Computed values

PBEsol gives CsAuO (I4/mmm) an isotropic shear modulus μ (Hill approximation) of 9.88 GPa, an E$_{Hill}$ of 26.33 GPa, an elastic constant C$_{11}$ of 45.54 GPa, an elastic constant C$_{12}$ of 19.21 GPa, an elastic constant C$_{13}$ of 14.20 GPa and an elastic constant C$_{33}$ of 49.61 GPa.

MACE-MPA-0 (machine-learned potential) gives orthorhombic ordered Sn$_{0.5}$Si$_{0.5}$O$_2$ (C222$_1$) an isotropic shear modulus μ (Hill approximation) of 19.84 GPa and an E$_{Hill}$ of 44.29 GPa.

SevenNet-0 (machine-learned potential) predicts that monoclinic Pb$_3$SnPdFe (C2) has an isotropic shear modulus μ (Hill approximation) of 15.63 GPa, an E$_{Hill}$ of 43.01 GPa, a maximum zone-centre vibrational frequency of the computational cell of 152.8 1/cm and a ΔH$_{mix}$ relative to FePdPb$_4$ (I422) and FePdSn$_4$ (I422) of 9.385 meV per atom.

r2SCAN gives orthorhombic ordered Cd$_{0.5}$Zn$_{0.5}$O (Cmmm) an isotropic shear modulus μ (Hill approximation) of 20.19 GPa, an E$_{Hill}$ of 57.23 GPa, a Poisson's ratio from the Hill-averaged bulk and shear moduli of 0.418, a polycrystalline P-wave velocity of 4.881 km/s, a v$_t$ (polycrystal) of 1.836 km/s and a Debye temperature from elastic wave velocities of 254.1 K.

MACE-MPA-0 (machine-learned potential) predicts that In2AlN3 (Cmc21) has an isotropic shear modulus μ (Hill approximation) of 64.19 GPa, an E$_{Hill}$ of 165.7 GPa, a Poisson's ratio from the Hill-averaged bulk and shear moduli of 0.290, a hardness (Vickers, empirical estimate) of 9.693 GPa, a polycrystalline P-wave velocity of 6.072 km/s and a v$_t$ (polycrystal) of 3.300 km/s.

GFN1-xTB (tight binding) gives monoclinic Ga$_2$Al$_2$PAs$_2$Sb (P2) an isotropic shear modulus μ (Hill approximation) of 26.67 GPa, an E$_{Hill}$ of 70.25 GPa, a maximum zone-centre vibrational frequency of the computational cell of 370.0 1/cm, a ΔH$_{mix}$ relative to Ga$_4$PAs$_2$Sb (P-42m) and Al$_4$PAs$_2$Sb (P-42m) of -34.29 meV per atom, a Poisson's ratio from the Hill-averaged bulk and shear moduli of 0.317 and a hardness (Vickers, empirical estimate) of 4.028 GPa.

PET-OMat-S (machine-learned potential) gives tetragonal Cu$_2$Co (I4/mmm) an isotropic shear modulus μ (Hill approximation) of 54.82 GPa, an E$_{Hill}$ of 147.6 GPa, an elastic constant C$_{11}$ of 275.9 GPa, an elastic constant C$_{12}$ of 78.78 GPa, an elastic constant C$_{13}$ of 132.9 GPa and an elastic constant C$_{33}$ of 201.8 GPa.

PET-OMat-S (machine-learned potential) predicts that SrHfRu2Ge2 (Pmn21) has an isotropic shear modulus μ (Hill approximation) of 41.41 GPa and an E$_{Hill}$ of 103.4 GPa.

PET-OMat-S (machine-learned potential) gives cubic ordered GaSb$_{0.75}$As$_{0.25}$ (P-43m) an isotropic shear modulus μ (Hill approximation) of 29.89 GPa, an E$_{Hill}$ of 74.05 GPa, a ΔH$_{mix}$ relative to GaSb (F-43m) and GaAs (F-43m) of 17.33 meV per atom, a Poisson's ratio from the Hill-averaged bulk and shear moduli of 0.238, a hardness (Vickers, empirical estimate) of 4.514 GPa and a polycrystalline P-wave velocity of 4.070 km/s.

MACE-MPA-0 (machine-learned potential) predicts that CaCuAlSb2 (P3m1) has an isotropic shear modulus μ (Hill approximation) of 18.62 GPa, an E$_{Hill}$ of 49.07 GPa, an elastic constant C$_{11}$ of 92.02 GPa, an elastic constant C$_{12}$ of 38.87 GPa, an elastic constant C$_{13}$ of 26.60 GPa and an elastic constant C$_{33}$ of 54.07 GPa.

MACE-MPA-0 (machine-learned potential) predicts that orthorhombic Hg$_2$Y$_2$Cs$_2$SeS$_5$ (Amm2) has an isotropic shear modulus μ (Hill approximation) of 14.43 GPa, an E$_{Hill}$ of 36.60 GPa, a maximum zone-centre vibrational frequency of the computational cell of 308.6 1/cm, a ΔH$_{mix}$ relative to CsYHgSe$_3$ (Cmcm) and CsYHgS$_3$ (Cmcm) of 0.266 meV per atom, a Poisson's ratio from the Hill-averaged bulk and shear moduli of 0.268 and a polycrystalline P-wave velocity of 3.053 km/s.

PET-OMat-S (machine-learned potential) gives W2MoGe2Si4 (C2/m) an isotropic shear modulus μ (Hill approximation) of 143.2 GPa, an E$_{Hill}$ of 344.8 GPa, a Poisson's ratio from the Hill-averaged bulk and shear moduli of 0.204, a polycrystalline P-wave velocity of 6.409 km/s, a v$_t$ (polycrystal) of 3.910 km/s and a Debye temperature from elastic wave velocities of 530.8 K.

SCAN gives cubic ordered Sn$_{0.5}$Si$_{0.5}$ (F-43m) an isotropic shear modulus μ (Hill approximation) of 42.09 GPa, an E$_{Hill}$ of 103.7 GPa, a Poisson's ratio from the Hill-averaged bulk and shear moduli of 0.232, a polycrystalline P-wave velocity of 5.192 km/s, a v$_t$ (polycrystal) of 3.068 km/s and a Debye temperature from elastic wave velocities of 336.3 K.

rVV10 predicts that rhombohedral GeI$_2$ (R-3m) has an isotropic shear modulus μ (Hill approximation) of 8.83 GPa, an E$_{Hill}$ of 22.96 GPa, an elastic constant C$_{11}$ of 38.23 GPa, an elastic constant C$_{12}$ of 13.43 GPa, an elastic constant C$_{13}$ of 10.72 GPa and an elastic constant C$_{33}$ of 28.51 GPa.

EAM (force field) predicts that face-centered cubic Pd has an isotropic shear modulus μ (Hill approximation) of 49.38 GPa, an E$_{Hill}$ of 136.6 GPa, an elastic constant C$_{11}$ of 232.8 GPa, an elastic constant C$_{12}$ of 175.7 GPa, an elastic constant C$_{44}$ of 71.29 GPa and a maximum zone-centre vibrational frequency of the computational cell of 213.5 1/cm. In the lab, it shows a shear modulus of 43.6 GPa (fcc), a Young's modulus of 117 GPa (cold worked), a C11 of 226.1 GPa (single crystal, 300 K), a C12 of 173 GPa (single crystal, 298 K) and a C44 of 71.2 GPa (fcc, 0 K).

MEAM (force field) gives MnFe3 (Cmmm) an isotropic shear modulus μ (Hill approximation) of 77.11 GPa and an E$_{Hill}$ of 200.1 GPa.